We ran PBE on Sb<sub>2</sub>FeGaO<sub>6</sub> (space group R3, rhombohedral) (remark: doubtful) and found that its m<sub>e</sub>* is 4.34 m₀.
When InSc<sub>3</sub>YN<sub>5</sub> (space group Cm, monoclinic) (under uniaxial strain of +1.2% in the [010] direction) is calculated with LDA, the m<sub>e</sub>* is 0.39 m₀.
We ran PBEsol on Ge<sub>3</sub>Si<sub>3</sub>N<sub>8</sub> (space group P31c, trigonal) (+3% biaxial strain parallel to (0001)) and found that its m<sub>e</sub>* is 0.34 m₀.
We ran PBE on GeTi<sub>2</sub>O<sub>6</sub> (space group C2, monoclinic) (remark: doubtful) and found that its m<sub>e</sub>* is 1.84 m₀.
We ran PBEsol on CdZn3O4 (space group P-43m) (remark: doubtful: the gap is so narrow that the bands may be inverted) and found that its m<sub>e</sub>* is 0.06 m₀.
We ran PBE on MgZn5S6 (space group Pmm2) and found that its m<sub>e</sub>* is 0.18 m₀.
When CdTe (F-43m) at ambient pressure is measured, the electron mass is 0.096 m_e (298 K, density-of-states). We ran PBE on zinc-blende CdTe (space group F-43m) (at 2 GPa) and found that its m<sub>e</sub>* is 0.06 m₀.
We ran mBJ on AgHgAsS3 (space group Cc) and found that its m<sub>e</sub>* is 0.57 m₀.
When As<sub>3</sub>N<sub>5</sub> (space group Imm2, orthorhombic) (-2.4% biaxial strain parallel to (100)) is calculated with PBEsol, the m<sub>e</sub>* is 0.22 m₀.
We ran r²SCAN on Lu<sub>2</sub>CH<sub>2</sub> (space group I-4m2, tetragonal) (lattice parameters set to Y<sub>2</sub>CH<sub>2</sub> values) (remark: doubtful: the k-points may have missed a band edge, or a crossing of bands) and found that its m<sub>e</sub>* is 1.74 m₀.
We ran GFN1-xTB (tight binding) on SiGe3C4 (space group P-43m) and found that its m<sub>e</sub>* is 0.52 m₀.
When thortveitite (Sc2Si2O7) (space group C2/m) is calculated with LDA, the m<sub>e</sub>* is 1.96 m₀.